First-principles data

Compound; Space group; Theory; Result
BMg8Rh4; Fd-3m, no. 227; DFT-r2SCAN; "root-mean-square displacement of Mg along one axis at 0 K 0.060 Å; root-mean-square displacement of Rh along one axis at 0 K 0.040 Å; root-mean-square displacement of B along one axis at 0 K 0.063 Å"
CdHgMg2Se4; I-42m, no. 121; r2SCAN+rVV10; "root-mean-square displacement of Mg along one axis at 0 K 0.062 Å; root-mean-square displacement of Hg along one axis at 0 K 0.046 Å; root-mean-square displacement of Cd along one axis at 0 K 0.048 Å; root-mean-square displacement of Se along one axis at 0 K 0.047 Å"
double perovskite La2MgO6Zr; -; DFT-r2SCAN; "root-mean-square displacement of La along one axis at 0 K 0.034 Å; root-mean-square displacement of Mg along one axis at 0 K 0.049 Å; root-mean-square displacement of Zr along one axis at 0 K 0.032 Å; root-mean-square displacement of O along one axis at 0 K 0.058 Å"
N2TiZr; P4/mmm, no. 123; DFT-r2SCAN; "root-mean-square displacement of Zr along one axis at 0 K 0.031 Å; root-mean-square displacement of Ti along one axis at 0 K 0.045 Å; root-mean-square displacement of N along one axis at 0 K 0.052 Å"
As4BeSi2Zn; I-4, no. 82; DFT-r2SCAN; "root-mean-square displacement of Be along one axis at 0 K 0.068 Å; root-mean-square displacement of Zn along one axis at 0 K 0.045 Å; root-mean-square displacement of Si along one axis at 0 K 0.047 Å; root-mean-square displacement of As along one axis at 0 K 0.039 Å"
r-BN; R3m; r2SCAN+rVV10; "root-mean-square displacement of B along one axis at 0 K 0.052 Å; root-mean-square displacement of N along one axis at 0 K 0.052 Å"
CoLa3O6; Cmc21, no. 36; r2SCAN+U; "root-mean-square displacement of La along one axis at 0 K 0.033 Å; root-mean-square displacement of Co along one axis at 0 K 0.040 Å; root-mean-square displacement of O along one axis at 0 K 0.060 Å"
Sb3ScTe6; R-3m, no. 166; r2SCAN+rVV10; "root-mean-square displacement of Sc along one axis at 0 K 0.051 Å; root-mean-square displacement of Sb along one axis at 0 K 0.044 Å; root-mean-square displacement of Te along one axis at 0 K 0.041 Å"
BaGd2Te4; Pnma, no. 62; r2SCAN+rVV10; "root-mean-square displacement of Ba along one axis at 0 K 0.042 Å; root-mean-square displacement of Gd along one axis at 0 K 0.038 Å; root-mean-square displacement of Te along one axis at 0 K 0.040 Å"
CaGa2P2; P63/mmc, no. 194; DFT-r2SCAN; "root-mean-square displacement of Ca along one axis at 0 K 0.051 Å; root-mean-square displacement of Ga along one axis at 0 K 0.043 Å; root-mean-square displacement of P along one axis at 0 K 0.049 Å"
AlMgO5P; P21/c, no. 14; DFT-r2SCAN; "root-mean-square displacement of Mg along one axis at 0 K 0.051 Å; root-mean-square displacement of Al along one axis at 0 K 0.044 Å; root-mean-square displacement of P along one axis at 0 K 0.040 Å; root-mean-square displacement of O along one axis at 0 K 0.057 Å"
Ir2LaSi2; I4/mmm, no. 139; DFT-r2SCAN; "root-mean-square displacement of La along one axis at 0 K 0.033 Å; root-mean-square displacement of Ir along one axis at 0 K 0.027 Å; root-mean-square displacement of Si along one axis at 0 K 0.045 Å"